ordered Cd0.25Zn0.75S0.5Se0.5 (P3m1, no. 156), -1.2% axial strain in the [1-100] direction; Stillinger-Weber (force field); total energy per atom referenced to zero strain: 0.867 meV atom⁻¹; uniaxial stress (+ tensile, − compressive): -1.037 GPa